Computed values

| compound | symmetry | system | theory | remark | result |
|---|---|---|---|---|---|
| layered RhLiO2 | - | Cd(Li) center, sublattice concentration 1/13 | r²SCAN+rVV10 | doubtful: the moment doesn't fit the electron count, so bands are partly filled on this k-mesh | total spin magnetic moment of the cell 0.854 μB; largest atomic spin magnetic moment 0.075 μB |
| anticotunnite Li2O | - | Pd(Li) center (3-fold site), with 6.25% palladium | MGGAC | - | total spin magnetic moment of the cell 0.999 μB; largest atomic spin magnetic moment 0.780 μB |
| RuLaBa2O6 | P-1 | Mn(Ru) center, sublattice concentration 1/4 | r2SCAN | not the ground state | total spin magnetic moment of the cell 11 μB; largest atomic spin magnetic moment 2.698 μB |
| Pb3SSeTe | P3m1 | Bi substituting for Se (site 2 of 2), 1 in 6 | vdW-DF | doubtful | total spin magnetic moment of the cell 0.001 μB; largest atomic spin magnetic moment 0.000 μB |
| Ba2RuFeO6 | Fm-3m | F substituting for O, 1 in 24 | r2SCAN | not the ground state; doubtful: the cells may be in different spin or electronic states, so their differences needn't come from the stated change | total spin magnetic moment of the cell 25 μB |
| ScGeSb3Te7 | P3m1 | Si(Sb) center (site 3 of 3), sublattice concentration 1/9 | r2SCAN | doubtful: the moment doesn't fit the electron count, so bands are partly filled on this k-mesh | total spin magnetic moment of the cell 0.556 μB; largest atomic spin magnetic moment 0.090 μB |
| CdZnSSe | P3m1 | Cl substituting for S (next to 4 Cd), 25% Cl | WC | doubtful | total spin magnetic moment of the cell 0.152 μB; largest atomic spin magnetic moment 0.026 μB |
| Ta2AlLaO8 | Cm | Al(Ta)^{0} center (site 2 of 2), cell size N_atoms = 24 | HISS | doubtful | total spin magnetic moment of the cell 2 μB; largest atomic spin magnetic moment 1.097 μB |